[DFT (PBEsol)] isolated tin in 3-nm-thick HfO2 atop 1.1-nm-thick SiO2: EOT = 1.78 nm